Simulation summary

The reaction N-H* + Hf(OiPr)4 → N-Hf(OiPr)3* + iPrOH (Hf(OiPr)4 = tetraisopropoxohafnium) at a full inhibitor layer of acetic acid (bound by AcOH + NH2* → C2H3O2* + NH3; 4.3 per nm²), less one molecule per cell, on amorphous Si₃N₄ with 4.3 NH₂ and 4.3 NH per 100 Å² of surface (1.16 nm² supercell) was studied in r²SCAN+rVV10 (remark: one patch of a glass that a learned potential made; the slab has a lower form), where its Bader net atomic charge of the reacting N at the saddle point equals -2.18 e, its Bader net atomic charge of the reacting H at the saddle point equals 0.58 e, its Bader net atomic charge of the reacting Hf at the saddle point equals 2.71 e and its Bader net atomic charge of the reacting O at the saddle point equals -1.24 e.